According to HSE06, tetragonal Pd5SbGe (P4/mmm) has a DOS within ~0.2 eV of EF of 0.285 states/eV per atom.

At the r²SCAN level, tetragonal Ti3Pd2Zn (P4mm) shows a net spin moment of 0.15 μB per atom.